Computed values

- cotunnite-type BaH₂: r2SCAN+rVV10 binding energy per atom relative to free atoms 2.96 eV atom⁻¹
- defect chalcopyrite CdGa₂S₄: r2SCAN+rVV10 binding energy per atom relative to free atoms 3.66 eV atom⁻¹
- demicheleite-(Cl) (BiSCl): r2SCAN+rVV10 binding energy per atom relative to free atoms 3.14 eV atom⁻¹
- Pb₂Nb₂O₃(SeO₃)₄ (C2/c, No. 15): r²SCAN binding energy per atom relative to free atoms 4.66 eV atom⁻¹
- Rh₂Si (Pnma, No. 62): r²SCAN binding energy per atom relative to free atoms 5.93 eV atom⁻¹
- Y₂Fe₁₄B (P4₂/mnm, No. 136): r²SCAN binding energy per atom relative to free atoms 4.78 eV atom⁻¹
- wurtzite InN: r2SCAN+rVV10 binding energy per atom relative to free atoms 3.87 eV atom⁻¹; vs observed: cohesive energy 3.86 eV per atom (heats of formation)
- MgTe₂O₅ (Pbcn, No. 60): r2SCAN+rVV10 binding energy per atom relative to free atoms 4.29 eV atom⁻¹
- rock-salt ScN (Fm3̄m, No. 225): r²SCAN binding energy per atom relative to free atoms 6.58 eV atom⁻¹; vs observed: cohesive energy 6.7 eV per atom (rock-salt)
- CaTaO2N (Pmc21): r²SCAN binding energy per atom relative to free atoms 6.77 eV atom⁻¹
- rhombohedral Bi₂Te₃ (R3̄m, No. 166): r2SCAN+rVV10 binding energy per atom relative to free atoms 2.79 eV atom⁻¹; vs observed: cohesive energy 2.34 eV per atom (heats of formation)
- TaFe₂ (P6₃/mmc, No. 194): r2SCAN+rVV10 binding energy per atom relative to free atoms 6.15 eV atom⁻¹
- H₄B₂O₄ (P2₁/c, No. 14): r²SCAN binding energy per atom relative to free atoms 4.73 eV atom⁻¹
- BaPd(IO3)4 (P1): r2SCAN+rVV10 binding energy per atom relative to free atoms 3.38 eV atom⁻¹
- Heusler Co2MnSi (Fm-3m), on the r2SCAN structure: RPA binding energy per atom relative to free atoms 4.20 eV atom⁻¹
- cubic Na₂S, geometry: r2SCAN: AFQMC binding energy per atom relative to free atoms 3.05 eV atom⁻¹; vs observed: cohesive energy 207.4 kcal/mol (antifluorite)
- AlBr3 (P21/c): r2SCAN+rVV10 binding energy per atom relative to free atoms 3.27 eV atom⁻¹; vs observed: cohesive energy 2.95 eV per atom (heats of formation)
- β-FeSe (P4/nmm): r2SCAN+rVV10 binding energy per atom relative to free atoms 4.20 eV atom⁻¹; vs observed: cohesive energy 707 kJ/mol (heats of formation)
- CaWO4 (I41/a): r²SCAN binding energy per atom relative to free atoms 6.44 eV atom⁻¹
- Mn₂ZnAs₂ (P3̄m1, No. 164): r2SCAN+rVV10 binding energy per atom relative to free atoms 3.24 eV atom⁻¹
- monazite-type SrSeO₄: r²SCAN binding energy per atom relative to free atoms 4.47 eV atom⁻¹
- Na2Ti6O13 (C2/m): r²SCAN binding energy per atom relative to free atoms 6.36 eV atom⁻¹
- Pd₂Al (Pnma, No. 62), geometry: r2SCAN: RPA binding energy per atom relative to free atoms 4.31 eV atom⁻¹
- Ti₅Ge₃ (P6₃/mcm, No. 193): r2SCAN+rVV10 binding energy per atom relative to free atoms 5.37 eV atom⁻¹
- Ce₃Al (P6₃/mmc, No. 194): r²SCAN binding energy per atom relative to free atoms 4.12 eV atom⁻¹
- NaCl-type CaSe: r²SCAN binding energy per atom relative to free atoms 4.63 eV atom⁻¹; vs observed: cohesive energy 776 kJ/mol, or 4.02 eV per atom (heats of formation)
- Ag₂WO₄ (Pnn2, No. 34): r²SCAN binding energy per atom relative to free atoms 4.97 eV atom⁻¹
- Cs2ZnGe3S8 (P21/c): r2SCAN+rVV10 (remark: it relaxed far from the starting structure) binding energy per atom relative to free atoms 3.72 eV atom⁻¹
- Zn₂MoO₄(TeO₃) (P2₁, No. 4): r²SCAN binding energy per atom relative to free atoms 4.49 eV atom⁻¹
- α-Sn: r²SCAN binding energy per atom relative to free atoms 3.22 eV atom⁻¹; vs observed: cohesive energy 72 kcal/mol, or 3.12 eV per atom (grey tin, diamond structure, enthalpy of atomisation at 298 K)
- rock-salt SrS (Fm3̄m, No. 225): r²SCAN binding energy per atom relative to free atoms 4.84 eV atom⁻¹; vs observed: cohesive energy 226 kcal/mol (298 K)
- Ga₄SnS₇ (Pc, No. 7): r²SCAN binding energy per atom relative to free atoms 3.70 eV atom⁻¹